TASK gives V_O + 2 F near the a-Al2O3/a-InGaZnO4 interface (0.2 Å into the amorphous InGaZnO4 from interface 1) (remark: one site in one model; one charge is only metastable; the same calculation in HSE06 missed its lab check) a +1/0 trap level above the valence band edge of amorphous InGaZnO4 of -0.15 eV.

TASK gives O_i point defect near the interface of a-SiO2 on a-InGaZnO4 (6.2 Å into the amorphous InGaZnO4 from interface 2, bonded to 1 In + 1 O + 1 Zn at charge +2, bonded to 2 Ga + 1 In + 1 Zn at charge -2) (remark: one site in one model; the glass itself may hold the carrier; the defect moves or rebonds away from this site; not converged with the cell's size; an unsure charge correction; the same calculation in HSE06 missed its lab check) a +2/0 trap level above the valence band edge of amorphous InGaZnO4 of 0.25 eV.